First-principles data

1. monoclinic ordered Ta0.5Nb0.5MoS4 (space group No. 6): r2SCAN+rVV10 computed band gap 0.00 eV
2. hexagonal ordered W0.5Mo0.5Te2 (space group No. 187): LDA (VWN) computed band gap 0.73 eV
3. monoclinic PbCd5S2Se4 (space group No. 8): PBE0 computed band gap 2.17 eV
4. orthorhombic YInAlN3 (space group No. 44), at 4 GPa: HSE06@PBE computed band gap 2.57 eV